OH-terminated amorphous Al2O3 (7.2 OH nm⁻²), reaction OctPO3H2 → C8H18O3P* + H* (by O-H scission; OctPO3H2 = octylphosphonic acid), surface cell area 2.22 nm² | r2SCAN+rVV10 (remark: one patch of a glass that a learned potential made; other bonds change too; the slab has a lower form) | Bader charge on the reacting Al atom in the transition state 2.60 e | Bader charge on the reacting H atom in the transition state 0.62 e